Task: estimate the hybrid DFT (HSE06) result for Ce2Cl5F2 (Cmmm).
Answer: calculated band-gap energy 0.3 eV

Q: What does DFT (r2SCAN) give for Zr9Re4B (P63/mmc)?
A: The calculated band-gap energy is 0.0 eV.